Computed values

formula, case, method, remark, result
amorphous SiOCN with 11% H (modelled as Si40O40N18C10H14), "reaction Si-C + H2O → Si-OH + H-C of one molecule with one Si-C bond, at one 1.86 Å bond picked as typical, with the attacked Si bonded to 2 O, 1 N and 1 C, and the leaving C to 2 H and 2 Si at angles of 109°, 110° and 112° to the bond", r²SCAN+rVV10, this method missed its lab check on reaction energies; the glass is a bond-switching model, "energy of reaction from the separated gas molecule and glass, negative when energetically favored -0.30 eV"
bond scission of adsorbed NH2NH that gives NHNH* and H* on molybdenum (111), -, r²SCAN+rVV10//rev-vdW-DF2, not checked against measurements, "reaction energy E_rxn, non-interacting separate adsorbates -0.23 eV"
bond scission of adsorbed RuCl2(CO) that gives RuCl(CO)* and Cl* on ruthenium (0001), -, optB88-vdW//rev-vdW-DF2, this method puts whole depositions too far uphill, "reaction energy E_rxn, non-interacting separate adsorbates -0.81 eV"
bare TiN(100) slab, "reaction imidazole → C3H3N2* + H* (by C-H scission, with the H going to the surface's N), cell footprint 1.16 nm²", RPBE//r²SCAN+rVV10, not checked against measurements; its electronic state is in doubt, reaction energy from the separated reactants to the adsorbed products 0.65 eV
Al(CH3)Br2_ads → Al(CH3)Br_ads + Br_ads on aluminum-terminated Al3Ti(110), -, rev-vdW-DF2, this method puts whole depositions too far uphill, "reaction energy E_rxn, non-interacting separate adsorbates 0.13 eV"
reaction Ti(CH3CH(CH3)O)4* → Ti(CH3CH(CH3)O)3* + CH3CH(CH3)O* on Al-terminated γ-TiAl(110), -, RPBE//rev-vdW-DF2, this method puts whole depositions too far uphill, "reaction energy E_rxn, non-interacting separate adsorbates -0.41 eV"
the reaction Si2H6* + I* → SiH3SiH2* + HI* on Si-terminated TaSi2(10-12), -, rev-vdW-DF2, not checked against measurements; an adsorbate has partly split; the surface itself rearranges, "reaction energy E_rxn, non-interacting separate adsorbates 1.21 eV"
"Cu2O(100) model of the Cu native oxide, with 5.6 bridging OH sites per nm²", "reaction C6H6N* + H* → aniline at a full inhibitor layer of aniline (bound by aniline + OH* → C6H6N* + H2O; 4.2 per nm²), cell footprint 1.43 nm²", rev-vdW-DF2//r²SCAN+rVV10, r2SCAN+rVV10 missed its lab check on layers' densities and losses, reaction energy with products adsorbed 1.28 eV; reaction energy after desorption of the gaseous product 2.89 eV; desorption energy of the gaseous by-product 1.61 eV